DFT results

When BAl4As5 [No. 82] is calculated with r2SCAN, the E_f is -0.45 eV atom⁻¹.
When WTiMo2S8 [No. 187] is calculated with r2SCAN (remark: doubtful: it includes the strain energy of another functional's geometry), the E_f is -1.06 eV atom⁻¹.
We ran MACE-MPA-0 (machine-learned potential) on La2PdAgGe2 [No. 187] and found that its E_f is -0.79 eV atom⁻¹.
When Zr2GaC [No. 166] is calculated with LAK (remark: doubtful: it includes the strain energy of another functional's geometry), the E_f is -0.78 eV atom⁻¹.
We ran PBEsol on MgZn3S4 [C2/m] and found that its E_f is -0.78 eV atom⁻¹.
When Ga2SbSe4 [No. 87] is calculated with PET-OMAD-S (machine-learned potential), the E_f is -0.35 eV atom⁻¹.
We ran LDA on ordered SnS0.5Se0.5Te [No. 156] and found that its E_f is -0.21 eV atom⁻¹.
When LaCuZnGa2 [No. 119] is calculated with OFR2, the E_f is -0.53 eV atom⁻¹.